DFT results

[MACE-MPA-0 (machine-learned potential)] AlC₂GaTa₄ in P6̄m2, #187, P_C, substituted fraction x = 1/8: substitution energy E_sub = 1.8 eV
[PBEsol] AlCNb₂ MAX phase in P6₃/mmc, #194, Au_Nb, substituted fraction x = 1/16: DOS within ~0.4 eV of EF = 0.387 states/eV per atom
[SOGGA] La5TlSe2S2 in Cm: DOS within ~0.4 eV of EF = 0.494 states/eV per atom, energy of mixing ΔE_mix (reference states: La₅TlSe₄ and La₅TlS₄, both in space group I4/m) = 5.977 meV per atom
[CAM-B3LYP] Au2HgGeS4 in Pmn21: theoretical energy band gap = 4.3 eV
[r²SCAN] 4H-silver, (112̄0)-oriented surface, 5.7 Å thick (remark: doubtful): DOS within ~0.2 eV of EF = 0.435 states/eV per atom
[SevenNet-0 (machine-learned potential)] yuanjiangite (AuSn), Na_Sn, substituted fraction x = 1/16: substitution energy E_sub = -0.6 eV
[optPBE-vdW] AuC₂SV₄ in P6̄m2, #187, Ni_V (site 2 of 2), substituted fraction x = 1/16: DOS within ~0.4 eV of EF = 0.701 states/eV per atom
[PBEsol] Al₃CoNi₃ in Imm2, #44, (100)-oriented surface, 6.6 Å thick: E_vac − EF = 4.5 eV
[HSE06] X2-scandium oxyorthosilicate, Siᵢ×, 32-atom simulation cell (remark: doubtful): theoretical largest eigenvalue gap in the neighborhood of the Fermi level = 2.299 eV
[HSE06] Sr5Si4 in C2/m, (010) surface, 9.6 Å film: E_vac − EF = 3.2 eV
[SOGGA11] TaCu2Al in P4/mmm: DOS within ~0.4 eV of EF = 0.506 states/eV per atom
[PET-MAD-S 1.6 (machine-learned potential)] C₂Nb₃ in P4/mbm, #127: formation energy per atom = -0.3 eV/atom
[optB88-vdW] AgCo₃Cu₂ in P3m1, #156, (112̄0)-oriented surface, 5.1 Å thick: DOS within ~0.2 eV of EF = 0.908 states/eV per atom, spin polarization around the Fermi energy = -58.23 %, maximum site-projected spin moment = 1.843 μB
[LDA] Ni₂RhTe₆ in P3̄1m, #162, (101̄0)-oriented surface, 17.5 Å thick: theoretical energy band gap = 0.0 eV
[HSE06] Cd₂Ga₃VZn in C2/m, #12: DOS within ~0.4 eV of EF = 0.287 states/eV per atom, GH = 47.07 GPa, E_VRH = 119.8 GPa, highest zone-center phonon frequency of the computed cell = 254.7 cm⁻¹, Voigt-Reuss-Hill Poisson ratio ν_VRH = 0.273, isotropic aggregate VP = 4.544 km s⁻¹
[HSE06] Hf2TiNi4Si4 in Immm, neutral Si vacancy (next to 2 Hf, 6 Ni and 1 Ti), 33-atom cell, from the pure elements (remark: doubtful: it includes the strain energy of another functional's geometry): ΔEf = 3.9 eV